## clean Ge(100)-p(2×2) with buckled dimers, surface Ge atom (bonded to 3 Ge, and to O of the adsorbate; 0.5 Å below the adsorbate-free surface's top heavy atom) beside the adsorbed product of the step MoO2Cl* → MoO2* + Cl* (earlier: MoO2Cl2 dissociates at its bond to Cl), adsorption density 0.78 nm⁻²
HSE06 ΔSCF on r²SCAN+rVV10 geometries results
remark: its lab check passed, but had no case like this; a 3p hole stands in for the 3d one; the product may have lower forms
core-level Ge 3d5/2 binding energy (from the vacuum level of the adsorbate-free surface, calibrated to one measured line): 34.22 eV
core-level Ge 3d5/2 binding-energy shift (relative to the substrate's own line): 0.40 eV

## Si0.5Ge0.5(100)-p(2×2) (clean, asymmetric-dimer model), surface Ge atom (bonded to 2 Si and Ge, and to C of the adsorbate; 0.5 Å below the adsorbate-free surface's top heavy atom) beside intact adsorbed hexafluorobutadiene, adsorption density 0.82 nm⁻²
PBEsol ΔSCF on r²SCAN+rVV10 geometries results
remark: its lab check passed, but had no case like this; one random arrangement of the alloy; a 3p hole stands in for the 3d one
core-level Ge 3d5/2 binding energy (from the vacuum level of the adsorbate-free surface, calibrated to one measured line): 34.22 eV
core-level Ge 3d5/2 binding-energy shift (relative to the substrate's own line): 0.29 eV